Simulation summary

rev-vdW-DF2 run on the reaction Al(C2H5)3* → Al(C2H5)2* + C2H5* on Al/Cu-terminated η2-CuAl(001) (axes b < c < a) (remark: the saddle has no imaginary mode on a rigid slab) finished: Al-C distance in the transition state (breaking bond) = 2.71 Å, net Bader charge on the adsorbate in the transition state = -0.36 e, zero-point correction to the forward barrier = 0.00 eV
rev-vdW-DF2 run on reaction Al(CH3)* → Al* + CH3* on Al-terminated γ-TiAl(110) precovered with 15.3 Al per nm², cell cross-section 1.37 nm^2 finished: Al-C distance in the transition state (breaking bond) = 2.22 Å, magnitude of the transition state's imaginary frequency (rigid slab) = 116 cm-1, net Bader charge on the adsorbate in the transition state = -0.55 e, zero-point correction to the forward barrier = -0.04 eV
rev-vdW-DF2 run on reaction Al(C2H5)3* → Al(C2H5)2* + C2H5* on Al-terminated RuAl(100) precovered with 1.9 chd per nm², 1.61 nm² cell, chd: 1,3-cyclohexadiene (remark: the barrier may be too high, as the path starts above the reactants' lowest state) finished: Al-C distance in the transition state (breaking bond) = 2.58 Å, magnitude of the transition state's imaginary frequency (rigid slab) = 58 cm-1, net Bader charge on the adsorbate in the transition state = -1.01 e, zero-point correction to the forward barrier = -0.04 eV
rev-vdW-DF2 run on splitting of Al(CH3)3* into Al(CH3)2* and CH3* on the (211) face of rhodium with preadsorbed chlorine at 5.6 × 10¹⁴ cm⁻², cell cross-section 1.07 nm^2 (remark: the saddle has no imaginary mode on a rigid slab; the layer rearranges into a higher form than its reference, and a lower one may exist) finished: Al-C distance in the transition state (breaking bond) = 2.97 Å, net Bader charge on the adsorbate in the transition state = 1.22 e, zero-point correction to the forward barrier = -0.01 eV
rev-vdW-DF2 run on AlH(CH3)2* → AlH(CH3)* + CH3* on CH3-precovered (6.6 nm⁻²) Al/Co-terminated CoAl(110), cell cross-section 0.91 nm^2 (remark: the saddle has no imaginary mode on a rigid slab; the layer rearranges into a higher form than its reference, and a lower one may exist) finished: Al-C distance in the transition state (breaking bond) = 2.91 Å, net Bader charge on the adsorbate in the transition state = -0.01 e, zero-point correction to the forward barrier = 0.01 eV
rev-vdW-DF2 run on the reaction Al(CH3)2Cl* → Al(CH3)Cl* + CH3* on Al/Ir-terminated IrAl(110) precovered with 15.6 Ir per nm², 1.02 nm² cell (remark: further bonds break past the saddle) finished: Al-C distance in the transition state (breaking bond) = 2.93 Å, magnitude of the transition state's imaginary frequency (rigid slab) = 47 cm-1, net Bader charge on the adsorbate in the transition state = 0.79 e, zero-point correction to the forward barrier = 0.00 eV